## Os2NiBa4O12 [No. 166]
r2SCAN+U results
states at the Fermi level per eV per atom of its element (Ba 5d): 0.055
states at the Fermi level per eV per atom of its element (Ni 3d): 0.018
states at the Fermi level per eV per atom of its element (Os 5d): 1.14
states at the Fermi level per eV per atom of its element (O 2p): 0.21

## ZnPd5S [No. 123]
r2SCAN results
mean Bader charge (Pd): -0.04 e
mean Bader charge (Zn): 0.58 e
mean Bader charge (S): -0.38 e

## Sn3Zn3Y2 [No. 47]
r2SCAN results
nearest neighbours (Zn–Zn): 2.97 Å
nearest neighbours (Zn–Sn): 2.98 Å
nearest neighbours (Y–Sn): 3.11 Å
nearest neighbours (Sn–Sn): 3.14 Å

## Sn6Fe4Ca [No. 42]
r2SCAN results
energy of formation: 0.01 eV/atom